First-principles data

W5Si3 (space group I4/mcm), geometry optimized at the r²SCAN level
functional: r2SCAN + Boltzmann transport with a constant mean free path
remark: this method missed its lab check; a component's sign depends on the scattering that is assumed
ordinary Hall coefficient R0 at 295 K in a weak field parallel to a (negative for electron-like carriers): -4.73 ×10⁻¹⁰ m³/C
295 K low-field ordinary Hall coefficient (B along c, electrons negative, holes positive): -0.602 ×10⁻¹⁰ m³/C
295 K ordinary Hall coeff. (low field, avg. over directions, − for electrons, + for holes): -3.35 ×10⁻¹⁰ m³/C

reaction Ru(PhEt)(chd)* + O* → Ru(cyclo[CH2CHCHCHCHCH])(PhEt)* + OH* on Ru(10-15), PhEt: ethylbenzene, chd: 1,3-cyclohexadiene
functional: harmonic transition-state theory on r2SCAN+rVV10//rev-vdW-DF2
remark: the same calculation in rev-vdW-DF2 missed its lab check on barriers; a bond is so stretched that an adsorbate may be little more than its pieces; the barrier may be far too high, as the path may not begin at the reactant's lowest pose
log10 of the site-normalized forward rate constant in s⁻¹ at unit coverages, 200 °C: -2.1
log10 of the site-normalized forward rate constant in s⁻¹ at unit coverages, 300 °C: 0.6
log10 of the site-normalized forward rate constant in s⁻¹ at unit coverages, 400 °C: 2.4

free pair of neutral sodium and xenon atoms, lowest-energy spin-unrestricted solution found
functional: scalar-relativistic r2SCAN
mean-square total spin ⟨S²⟩ at a distance of 3.25 Å: 0.75
mean-square total spin ⟨S²⟩ at a distance of 3.5 Å: 0.75
mean-square total spin ⟨S²⟩ at a distance of 3.75 Å: 0.75

VRh3 (space group Pm-3m)
functional: r2SCAN+SOC
remark: not checked against measurements
ρ₀λ product (constant mean free path approximation): 9.36 ×10⁻¹⁶ Ω m²